{"formula": "unpassivated (110) face of rutile-structured TiO2", "case": "ordered monolayer of the carboxylic acid C12H22O2 (R-COOH → RCOO* + H*, R = undec-10-enyl, H* on a surface anion), packing density 2.61 molecules/nm², 1 per supercell", "xc": "rev-vdW-DF2", "remark": "this kind of calculation missed its lab check; sensitive to the slab's thickness", "monolayer thickness d between the uppermost atoms of the uncoated substrate and of the molecules, neglecting H [Å]": 8.0}
{"formula": "low-cristobalite SiO2(101) (single-silanol coverage: 4.9 nm⁻²)", "case": "band of the O-H stretch of hydrogen-bonded OH bonded to Si (one mode per cell) at the reacting site after the step O-SiMe3* + HfCl4 → O-HfCl3* + SiMe3Cl (earlier: SiMe3(NMe2) binds at O-H and loses NMe2 as HNMe2), 1.6 nm² supercell", "xc": "rev-vdW-DF2", "remark": "such values missed their lab check in r2SCAN+rVV10; the product may have lower forms", "harmonic vibrational wavenumber ν̃ [1/cm]": 3488}
{"formula": "ceria (cerium dioxide)", "sg": "Fm-3m", "case": "O vacancy, charge +2, atom: O with 4 Ce at 2.30 to 2.50 Å, 2.5 Å from the defect", "xc": "PBEsol ΔSCF on r²SCAN geometries", "remark": "such values missed their lab check", "ΔEB(O 1s) relative to the perfect crystal [eV]": 0.25}
{"formula": "the reaction Hf(CH3O)(MeCp)2(NH2)* → Hf(CH3O)(MeCp)2(NH)* + H* on Hf/N-terminated HfN(100)", "xc": "RPBE//rev-vdW-DF2", "remark": "this method puts whole depositions too far uphill", "reaction energy E_rxn, non-interacting separate adsorbates [eV]": -0.03}